DFT results

## N_O defect in a-In-Zn-O (In/Zn = 1/2), at the oxygen site bound to zinc at 1.95 and 2.03 Å and to indium at 2.12 and 2.51 Å prior to defect formation
r²SCAN results
remark: a learned potential made the glass; not checked against measurements, and a related check on crystals missed; one site in one model
O vacancy filling energy relative to ½N2 (q = 0 empty, q = -1 filled, E_F at the CBM, negative if exothermic): 1.18 eV
O vacancy filling energy relative to ½N2 (q = +2 empty, q = -1 filled, E_F at the CBM, negative if exothermic): 2.02 eV

## a-Si3N4 slab terminated by NH2 (4.3 nm⁻²) and NH (4.3 nm⁻²), HfCl4 adsorbed on a full inhibitor layer of 1,2,4-triazole (bound by triazole + NH2* → C2H2N3* + NH3; 3.4 per nm²), lateral cell area 1.16 nm², under 10 Pa of gas
transition-state theory on optB88-vdW//r²SCAN+rVV10 results
remark: not checked against measurements; one patch of a glass that a learned potential made; the slab has a lower form; with estimated vibrations
log10 θ_eq of the intact molecule at 250 °C, neglecting reactions: -0.1

## the gas-phase dissociation OCH3⁺ (rearranged) → CH3⁺ + O, parent molecule: methoxy radical
ωB97M-V//ωB97X-D3(BJ) results
remark: not checked against measurements
ΔE_diss(0 K): 6.50 eV

## hydroxylated (-111) surface of monoclinic ZrO2, with 4.5 bridging OH groups per nm², full inhibitor layer of (dimethylamino)trimethylsilane (bound by SiMe3(NMe2) + H* → SiC3H9* + C2H7N), 1.33 nm² supercell, coverage of 3.0 molecules/nm²
HSE06-D3(BJ)//r²SCAN+rVV10 results
remark: r2SCAN+rVV10 missed its lab check on layers' densities and losses
average energy change of the reaction per molecule: -1.23 eV
re-adsorption reaction energy of the least strongly bound molecule: -1.10 eV